{"formula": "near-interface Ga dangling bond with three N back-bonds at SiO2 on both polar faces of Al0.25Ga0.75N", "case": "0.6 Å into the Al0.25Ga0.75N from interface 1, the metal face, (0001), of Al0.25Ga0.75N against SiO2, total charge 0, reaction: among the atoms of Ga• + H2O, a step that breaks Ga-O and O-H and forms Al-O, Ga-H, Ga-O and Ga-O", "xc": "r2SCAN+rVV10", "remark": "one path at one site in one model; a more direct path may be much lower; may include a change elsewhere in the stack; the products have a lower arrangement; not checked against measurements", "reverse energy barrier [eV]": 0.04}
{"formula": "a free-standing (010) film of 6 cation layers cut from non-polar orthorhombic (Pbcn) ZrO2", "case": "indexed on a 5.0 × 5.6 × 5.2 Å cell, with 2 H2O taken up on each face per 26 Å² cell", "xc": "one-shot HSE06 on r2SCAN+rVV10 orbitals and geometries", "remark": "the same calculation in r2SCAN+rVV10 missed its lab check; the Pbcn crystal isn't quite a minimum; the bare film is only metastable; it may have no barrier to the lower form; only metastable", "adsorption energy per H2O relative to the bare film (negative if favorable) [eV]": -1.966}
{"formula": "4H-silicon carbide", "case": "Al_Si-B_Si pair, 4H polytype, charge -1, spin 1/2, on the hexagonal site of Si and the quasi-cubic site of Si, about Cs symmetry, nucleus: C with 4 Si at 1.88 to 1.90 Å, 2.94 Å from the atom with the most spin, mean of 2 alike", "xc": "r2SCAN on HSE06 geometries", "remark": "in a test radical the isotropic part was over 25% off the all-electron value", "isotropic HFCC for ¹³C [MHz]": 18.0, "b(¹³C) (where A∥ = a + 2b) [MHz]": 5.46}
{"formula": "bare Cu(100) surface", "case": "C atom (in C6H18N3Ti; bonded to 3 H and N; one of 6 alike) of the adsorbed product of the step Ti(NMe2)4 → Ti(NMe2)3* + NMe2*, coverage 0.99 × 10¹⁴ cm⁻²", "xc": "RPBE ΔSCF on r2SCAN+rVV10 geometries", "remark": "not checked against measurements; the product may have lower forms; the hole is probably overscreened in this small cell; a charge-transfer final state, so the main line may lie higher", "core-level C 1s binding-energy shift (relative to C bonded to 3 H and N in gaseous Ti(NMe2)4, a mean over 8 such atoms, after adding the adsorbate-free surface's work function) [eV]": -0.15}
{"formula": "bulk SiGe (F-43m) in which V substitutes for 6.25% of the Ge (N_V = 1.5×10²¹ cm⁻³)", "case": "atomically ordered alloy, neutral dopants on a regular lattice, r2SCAN cell of the dopant-free crystal, SOC off", "xc": "LAK on r2SCAN geometries", "remark": "the same calculation in HSE06 missed its lab check", "optical m* (undoped host, RBA, same hole density p) [mₑ]": 0.363, "unscreened free-carrier plasma energy from rigid emptying of the undoped host's valence bands to the same hole concentration [eV]": 2.36}
{"formula": "hexagonal lanthanum oxide", "case": "Al_La-Zr_La pair, charge 0, spin 1/2, about Cs symmetry, nucleus: Zr with 5 O at 2.05 to 2.34 Å and 1 Al at 3.12 Å, part of the defect and with the most spin", "xc": "PBEsol on HSE06 geometries", "remark": "this charge is never the stable one", "net unpaired spin inside the atomic Voronoi polyhedron [electrons]": 0.389}
{"formula": "MgO", "sg": "Fm-3m", "case": "S on O's site, charge +3, spin 1/2, about C1 symmetry, nucleus: S with 1 O at 1.69 Å and 6 Mg at 2.20 to 2.74 Å, part of the defect and with the most spin", "xc": "DD-PBE0 on HSE06 geometries", "remark": "this charge is never the stable one; the sign means little, as η is near 1", "e²Qq/h of ³³S [MHz]": -50.3}
{"formula": "the reactant complex of the gas-phase insertion Nb(CH3)3Cl2 + SiF2 → Nb(SiClF2)(CH3)3Cl", "case": "singlet", "xc": "ωB97M-V//ωB97X-D3(BJ)", "remark": "not checked against measurements", "relative enthalpy ΔH at 298 K (isolated reactants taken as zero) [kJ/mol]": -19.3}